CrCo₈ [I4/mmm, no. 139] | PBEsol (remark: doubtful) | V/N 10 A^3/atom
Ba₂Zn₇Cd [P-4m2, no. 115], uniaxial strain ∥ [110]: +2% | SevenNet-0 (machine-learned potential) | V/N 24 A^3/atom
GeSi₃C₃Sn [P3m1, no. 156] | r²SCAN | V/N 14 A^3/atom
NaLiSn₄Cl₁₀ [I422, no. 97] | PET-MAD-S 1.6 (machine-learned potential) | V/N 26 A^3/atom